Simulation summary

r2SCAN meta-GGA gives a Zn atom (bonded to 4 O; 2.25 Å from the defect) at an O vacancy with one H 3.4 Å away (charge -1; as H on metal; the missing O was bonded to 2 In, 1 Ga and 1 Zn; the metals nearest to the vacant site are In at 1.9 Å, In at 1.9 Å, In at 2.5 Å, Zn at 2.5 Å and Ga at 3.3 Å) in amorphous In-Ga-Zn oxide (In:Ga:Zn = 3:1:1) (remark: such values missed their lab check; a learned potential made the glass; metals trap two of the electrons, and in HSE06 such forms are almost never as stable as charge +1) a ⁶⁷Zn NMR quadrupolar coupling parameter C_Q of -18.1 MHz and a η (EFG) of 0.78.